Formula, System, Functional, Remark, Result
otherwise clean Si(001)-(2×1) surface, "reaction Ga(CH3)2* → GaCH3* + CH3* (decomposition of an adsorbed fragment; the group's CH3 moves to a surface Si atom that is three or more bonds from its site, and its Ga atom bonds to a surface Si atom that is two bonds from its site) at the two atoms of one dimer (Si-Ga(CH3)2 and Si-CH3), 2.36 nm² cell", RPBE//r²SCAN+rVV10, "r2SCAN+rVV10 missed its lab check on barriers; a state with two lone dangling bonds may have a lower, spin-polarized form", reaction barrier 0.46 eV; reverse activation energy 1.26 eV
"methylated amorphous SiO2 (a model of SiOCH), with 2.8 Si-CH3 and 1.4 OH per nm², carrying the product of O-H* + Ru(dmbd)(CO)3 → O-Ru(CO)3(dmbd·H)*", "reaction Ru(CO)3(dmbd·H)* + H2 → RuH(CO)3* + dmbd·H2, 1.45 nm² cell", r²SCAN+rVV10, not checked against measurements; a higher saddle may lie on the way; one patch of a glass that a learned potential made; the slab may have a lower form, activation energy from the adsorbed state 1.05 eV; transition-state energy referenced to the reactants at infinite separation 0.98 eV